{"formula": "Hf-Al-Bi compound Hf2AlBi3", "sg": "P-4m2", "xc": "DFT (r2SCAN)", "plasma frequency ωp [eV]": 3.68, "r.m.s. Fermi speed [×10⁵ m/s]": 5.58, "bulk resistivity × electron mean free path [×10⁻¹⁶ Ω m²]": 22.1, "plasma frequency along the direction where it is lowest [eV]": 2.11, "maximum plasma frequency [eV]": 4.26, "ρλ product along the best axis [×10⁻¹⁶ Ω m²]": 16.6}